DFT results

DD-RSH-CAM run on Ge, substitutional iridium (remark: an unsure finite-size correction; spin-orbit coupling matters here, and is left out; less sure for a partly filled d or f shell; this method missed its lab check) finished: transition level above valence band (0/-1) = 0.35 eV, transition level below conduction band (0/-1) = 0.36 eV
a collision-limit estimate on PBE0-D3(BJ) run on gas-phase reaction GaMe3(NH3) → GaMe3 + NH3 (remark: not checked against measurements) finished: log10 of an upper bound on the high-pressure rate constant in s⁻¹ (200 °C) = 10.1, log10 of an upper bound on the high-pressure rate constant in s⁻¹ (300 °C) = 11.3, log10 of an upper bound on the high-pressure rate constant in s⁻¹ (400 °C) = 12.1
r2SCAN-D4//ωB97X-D3(BJ) run on gas-phase dissociative ionization e⁻ + Mo(NtBu)(OH)2 → Mo(OH)2⁺ + NtBu + 2 e⁻ (remark: not checked against measurements; a ground state's spin is unsure) finished: thermochemical threshold energy at 0 K = 11.66 eV
r²SCAN run on Ir (Fm-3m, no. 225), iodine in an interstitial position, under 1 bar of I2, if no compound forms (remark: not checked against measurements; the small cell strains the interstitial, raising its energy) finished: log10 of the solubility in I atoms per host atom (100 °C) = -178.0, log10 of the solubility in I atoms per host atom (400 °C) = -101.2, log10 of the solubility in I atoms per host atom (800 °C) = -65.5
r²SCAN run on β-Si3N4 (P63/m), B on Si's site next to interstitial O, charge -1 finished: Bader charge of N (one atom 2.7 Å from the defect's centre) = -2.26 e, Bader charge of N (mean over 2 atoms 2.8 Å from the defect's centre) = -2.30 e, Bader charge of Si (one atom 3.0 Å from the defect's centre) = 3.08 e, Bader charge of Si (one atom 3.3 Å from the defect's centre) = 3.08 e, Bader charge of N (one atom 3.5 Å from the defect's centre) = -2.30 e, Bader charge of Si (one atom 3.7 Å from the defect's centre) = 3.08 e
RPBE-D3//r2SCAN+rVV10 run on Cl2 adsorption on the bare alpha-quartz SiO2(0001) slab capped by siloxane bridges, coverage 0.70 per nm², intact (remark: not checked against measurements) finished: adsorption energy (negative if bound) = -0.19 eV
LAK on r2SCAN geometries run on amorphous form of InGaZnO4, Ga atom (bonded to 4 O; 3.11 Å from the defect) at interstitial H (charge +1; as a hydroxyl; nearest metals In at 2.6 Å, Ga at 2.7 Å, Zn at 2.7 Å, Zn at 2.8 Å and Ga at 3.0 Å) (remark: such values missed their lab check; a learned potential made the glass) finished: quadrupole coupling C_Q of ⁷¹Ga = -12.1 MHz
r2SCAN+rVV10 run on Pca2₁ ZrO2 with 3.12% Be on cation sites, compensated by vacancies on 1.56% of O sites, stress-free, one quasi-random Zr31BeO63 cell, uniform polarization reversal through the tetragonal structure finished: mean travel of the anions relative to the cations = 0.537 Å, effective charge of an anion over its travel = -1.98 e
rev-vdW-DF2 run on Al(acac) adsorbed on Ru(10-11), acac: acetylacetonate finished: net Bader charge on the adsorbate = 0.09 e, work function change on adsorption (one adsorbate per 0.93 nm²) = -1.07 eV, highest harmonic wavenumber of the adsorbate = 3062 cm-1
scalar-relativistic LDA run on isolated neutral Sc–Co atom pair, lowest electronic state found, relative to the separate atoms (remark: not checked against measurements) finished: interaction energy (1.1 Å apart) = 25.62 eV, interaction energy (1.2 Å apart) = 11.31 eV, interaction energy (1.3 Å apart) = 2.881 eV, interaction energy (1.4 Å apart) = -1.838 eV, interaction energy (1.5 Å apart) = -4.298 eV, interaction energy (1.6 Å apart) = -5.439 eV
r²SCAN run on CsCl-type RhAl(110) capped with a thin melt-quenched SiC layer, layer of 44 atoms per nm², mean of 2 samples, 100 Å² surface cell (remark: a learned potential made the layer) finished: mean Al-C bond length between added atoms and the substrate = 2.12 Å, mean Al-Si bond length between added atoms and the substrate = 2.65 Å, mean Rh-C bond length between added atoms and the substrate = 2.33 Å, mean Rh-Si bond length between added atoms and the substrate = 2.46 Å
scalar-relativistic LDA run on isolated neutral Mn–Se atom pair, lowest electronic state found, head-on collision, by centre-of-mass energy (remark: not checked against measurements) finished: distance of closest approach (at 1000 eV) = 0.551 Å, distance of closest approach (at 3000 eV) = 0.3864 Å
r2SCAN+rVV10//rev-vdW-DF2 run on NH2NH* dissociation to NHNH* + H* at the (111) surface of copper (remark: not checked against measurements) finished: reaction energy (each species adsorbed separately) = 0.66 eV
DD-PBE0 on HSE06 geometries run on diamond cubic Si (Fd-3m), Al on Si's site next to Au on Si's site, charge +1, spin 1/2, about Cs symmetry, nucleus: Si with 4 Si at 2.33 to 2.36 Å, 6.17 Å from the atom with the most spin, mean of 2 alike finished: net spin on the atom (in its Voronoi cell) = 0.027 electrons
detailed balance with unit sticking on RPBE//rev-vdW-DF2 run on Al(CH3)I2 adsorbed on Al-terminated θ-CuAl2(001) (remark: the same calculation in rev-vdW-DF2 missed its lab check on binding energies) finished: log10 of the desorption rate constant in s⁻¹ (200 °C) = 6.3, log10 of the desorption rate constant in s⁻¹ (300 °C) = 8.2, log10 of the desorption rate constant in s⁻¹ (400 °C) = 9.5
harmonic transition-state theory on rev-vdW-DF2 run on reaction Ti(N(CH3)2)(Cp)* → Ti(N(CH3)2)* + (Cp)* on Si-terminated C54-TiSi2(111) (remark: this method missed its lab check on barriers; the surface itself rearranges; no saddle, and the path may rise further) finished: log10 of the backward rate constant in s⁻¹ (300 °C, per site at unit coverages) = 4.9
a collision-limit estimate on CCSD(T)//PBE0-D3(BJ) run on gas-phase reaction Li(iPr-fmd) → Li + iPr-fmd, iPr-fmd: N,N'-diisopropylformamidinato (remark: not checked against measurements) finished: log10 of an upper bound on the high-pressure rate constant in s⁻¹ (200 °C) = -25.2, log10 of an upper bound on the high-pressure rate constant in s⁻¹ (300 °C) = -17.7, log10 of an upper bound on the high-pressure rate constant in s⁻¹ (400 °C) = -12.5
RPBE at r2SCAN's lattice run on 4H-SiC (P63mc), interstitial C next to interstitial C, 4H polytype, charge 0, Cs symmetry finished: bond length C-C (the shortest at the defect) = 1.363 Å
DD-PBE0 on HSE06 geometries run on HfZrO4 (Pc, no. 7), hafnium-site titanium, polar orthorhombic phase, Hf and Zr in alternate (001) planes, charge +2, spin 1, about C1 symmetry, nucleus: Zr with 7 O at 2.10 to 2.23 Å, 2.19 Å from the atom with the most spin (remark: not checked against measurements; a lower, rearranged state exists; the sign means little, as η is near 1) finished: quadrupole coupling eQVzz/h of ⁹¹Zr = 17.6 MHz
a collision-limit estimate on CCSD(T)//PBE0-D3(BJ) run on gas-phase reaction WCl2 → WCl + Cl (remark: not checked against measurements; a ground state's spin is unsure) finished: log10 of an upper bound on the high-pressure rate constant in s⁻¹ (200 °C) = -32.0, log10 of an upper bound on the high-pressure rate constant in s⁻¹ (300 °C) = -23.7, log10 of an upper bound on the high-pressure rate constant in s⁻¹ (400 °C) = -17.8
transition-state theory on rev-vdW-DF2//r2SCAN+rVV10 run on clean, unfunctionalized surface of amorphous HfO2, reaction SiMe3(NMe2) → SiMe3* + NMe2* (SiMe3(NMe2) = (dimethylamino)trimethylsilane), 1.19 nm² cell, gas at 10 Pa (remark: this method missed its lab check on sticking probabilities; a lower path may exist; one patch of a glass that a learned potential made) finished: log10 of the net rate per site in s⁻¹, ignoring competing reactions (150 °C) = 0.8, log10 of the net rate per site in s⁻¹, ignoring competing reactions (250 °C) = 1.5, log10 of the net rate per site in s⁻¹, ignoring competing reactions (350 °C) = 0.7, log10 of the net rate per site in s⁻¹, ignoring competing reactions (450 °C) = 0.1
r²SCAN run on interstitial C at the metastable form of the coincidence interface of tetragonal MoSi2(110) with O-terminated α-quartz SiO2(0001), one solute atom per 1.59 nm², matched at 9:7 surface cells, rotated by 19°, SiO2 strained by 4.4% and 4% (remark: this method missed its lab check; an idealized interface, with no sites tried inside the SiO2; the partner has distorted; the clean interface may be only metastable; may not be fully relaxed; the host has moments that may be an artifact; the conductor would break within itself first; the fracture surfaces are metastable; the bare oxygen-rich face may have a lower form) finished: Rice-Wang change in the work of separation per solute atom (negative if embrittling) (solute on the MoSi2 fracture surface) = 0.61 eV, change in the work of separation per area (solute on the MoSi2 fracture surface) = 0.06 J/m²
GGA-PBEsol run on P42/nmc ZrO2 containing 3.12 cation% Al, 3.12 cation% Gd and compensating vacancies on 1.56% of O sites, stress-free, one quasi-random Zr30AlGdO63 cell (remark: the same calculation in r2SCAN+rVV10 missed its lab check) finished: mean static permittivity (at fixed strain) = 44.8, lowest principal static permittivity (at fixed strain) = 21.3, middle principal static permittivity (at fixed strain) = 53.4, highest principal static permittivity (at fixed strain) = 59.5
HSE run on oxygen-vacancy–hydrogen complex near the amorphous SiO2/amorphous InGaZnO4 interface (model no. 2), 0.5 Å into the amorphous SiO2 from interface 2 (remark: one site in one model) finished: net spin moment (charge state +1) = 0.00 μB, length of the H atom's shortest bond, to Si (charge state +1) = 1.477 Å, intrinsic atomic orbital (IAO) charge of the H atom (charge state +1) = -0.23 e